First-principles data

amorphous SiO2 with 4.1 OH per nm², reaction [C7H5O2]* + HfCl4 → Cl* + [C7H5O2]HfCl3 at a full inhibitor layer of benzoic acid (bound by PhCOOH + OH* → C7H5O2* + H2O; 3.4 per nm²), 1.45 nm² cell by r2SCAN+rVV10 (remark: an unconfirmed saddle; one patch of a glass that a learned potential made; the slab has a lower form) → Bader charge of the reacting Si atom at the transition state 3.27 e, Bader charge of the reacting O atom at the transition state -1.35 e, Bader charge of the reacting Hf atom at the transition state 2.49 e, Bader charge of the reacting Cl atom at the transition state -0.69 e